DFT results

At the DFT-r2SCAN level, HfO2: monoclinic HfO2 with 2 N added and 1 O removed, in charge state −2, structure f29f93 shows an energy relative to the initial configuration of -0.42 eV.
According to PBEsol, Si: the Si(001) surface with 1 O, 1 Si and 1 H added, structure 2b08fc has an energy relative to the initial configuration of -1.52 eV.
At the PBEsol level, InSe: monolayer InSe with 2 O and 1 H added, and 1 In and 1 Se removed, structure 38bb87 shows an energy relative to the initial configuration of -2.41 eV.
At the PBEsol level, AlN: AlN with 1 C, 1 Sc and 3 H added, and 1 Al removed, structure c5de2c shows an energy relative to the initial configuration of -3.90 eV.
According to PBEsol, Ge: germanium with 1 O, 2 P and 1 H added, and 2 Ge removed, in charge state +1, structure 7ab383 has an energy relative to the initial configuration of -0.32 eV.
At the PBEsol level, Cu(100) + 1 Cu + 2 Si (structure 558017) shows an energy relative to the initial configuration of -0.01 eV.
According to PBEsol, GaN: the GaN(10−10) surface with 2 O and 1 H added, and 1 N removed, structure 05125d has an energy relative to the initial configuration of -0.37 eV.
At the PBEsol level, BN: monolayer hexagonal BN with 3 C added and 2 N removed, structure 4e1457 shows an energy relative to the initial configuration of -3.83 eV.
At the DFT-r2SCAN level, TiN: the TiN(001) surface with 2 Cl and 1 H added, and 1 Ti removed, structure 2eeb20 shows an energy relative to the initial configuration of -0.99 eV.
According to PBEsol, SiO2: α-quartz with 1 B added, and 1 O and 1 Si removed, in charge state −1, structure 1a5f15 has an energy relative to the initial configuration of -4.06 eV.
At the DFT-r2SCAN level, MoS2: monolayer MoS2 with 2 O and 2 H added, and 2 S removed, structure 127107 shows an energy relative to the initial configuration of -3.55 eV.